| compound | symmetry | system | theory | calculated widest gap near the Fermi level [eV] | calculated gap between filled and empty levels [eV] | expt. |
|---|---|---|---|---|---|---|
| TlGeSbBr6 | P312 | neutral H interstitial, 27-atom cell | LDA | 1.692 | 1.692 | - |
| palmierite-type Ba3Nb2O8 | - | Sn_Nb defect, substituted fraction x = 1/4 | AM05 | 3.706 | 0.000 | - |
| CuInTe2 | I-42d | - | GW (G0W0 from r2SCAN) | 0.517 | 0.517 | band gap = 0.96 eV (approximate) |
| stillwellite-type BO5PSr | - | neutral Va_O defect (next to 2 B), periodic cell with 24 atoms | RS-DDH | 7.751 | 7.751 | - |